Calculated properties

We ran DFT (PBEsol) on a neutral Pt(Ni) center in L10 NiPt (32-atom supercell) and found that its mean outward NN displacement Δr around the defect is 0.037 Å and its maximum host-atom displacement is 0.054 Å.
We ran DFT (PBEsol) on a neutral Sb(Fe) center in niobium iron antimonide half-Heusler (24-atom supercell) and found that its mean outward NN displacement Δr around the defect is 0.199 Å and its maximum host-atom displacement is 0.238 Å.
We ran DFT (PBE) on a neutral Si(Ge) center in GeSiO₄ (Cmmm) (24-atom supercell) and found that its mean outward NN displacement Δr around the defect is -0.069 Å and its maximum host-atom displacement is 0.088 Å.
When a neutral Vac(Cr) center in 2H-chromium diselenide ((0001)-oriented, in-plane biaxial strain of +1%, supercell size 24 atoms) is calculated with rev-vdW-DF2, the mean outward NN displacement Δr around the defect is 0.046 Å and the maximum host-atom displacement is 0.073 Å.
When a neutral Vac(N) center in AgNO₃ (lunar caustic) (R3c) (40-atom supercell) is calculated with DFT (PBE), the mean outward NN displacement Δr around the defect is -0.355 Å and the maximum host-atom displacement is 1.320 Å.
When a neutral Mg(Zn) center in Mg₂ZnO₃ (P3̄m1) (24-atom supercell) is calculated with DFT (PBEsol), the mean outward NN displacement Δr around the defect is -0.022 Å and the maximum host-atom displacement is 0.022 Å.
We ran DFT (PBEsol) on a neutral Vac(Ge) center (site 15 of 15) in Ge₁₅Si (Pm) (32-atom supercell) and found that its mean outward NN displacement Δr around the defect is -0.365 Å and its maximum host-atom displacement is 0.454 Å.
When a neutral Vac(N) center (site 1 of 8) in Al₂InGa₉N₁₂ (Cm) (24-atom supercell) is calculated with DFT (PBEsol), the mean outward NN displacement Δr around the defect is -0.064 Å and the maximum host-atom displacement is 0.324 Å.